Computed values

Within r²SCAN, TiAsO₄F (C2/m, no. 12) (remark: doubtful) is found to have a hole effective mass mh* harmonically averaged over directions of 2.019 mₑ.

Within r²SCAN, MgSn₃O₄ (I4mm, no. 107) (with the lattice vectors of CdSn₃O₄) is found to have a hole effective mass mh* harmonically averaged over directions of 1.166 mₑ.

Ba₂AgSbO₆ (I4/m, no. 87) (uniaxially strained by +2.4% along [001], zero transverse strain) was studied in HLE17, where its hole effective mass mh* harmonically averaged over directions equals 3.409 mₑ.

K₂Li₂HfS₄ (C2/m, no. 12) (with the lattice vectors of K₂Li₂HfSe₄) was studied in AM05 (remark: doubtful), where its hole effective mass mh* harmonically averaged over directions equals 0.761 mₑ.

Li₃AgI₄ (Pc, no. 7) was studied in r2SCAN+D3(BJ)-ATM, where its hole effective mass mh* harmonically averaged over directions equals 1.019 mₑ.

NaAs₃O₄I₂ (Amm2, no. 38) (at 2 GPa) was studied in PBEsol+D3(BJ), where its hole effective mass mh* harmonically averaged over directions equals 0.521 mₑ.

Within r2SCAN+D4, ordered AlSb₀.₅As₀.₅ (R3̄m, no. 166) (remark: doubtful: the gap is so narrow that the bands may be inverted) is found to have a hole effective mass mh* harmonically averaged over directions of 0.214 mₑ.

Within PBEsol, Ga₂Te₅ (I4/m, no. 87) (under uniaxial strain of +3% in the [100] direction) (remark: doubtful) is found to have a hole effective mass mh* harmonically averaged over directions of 0.414 mₑ.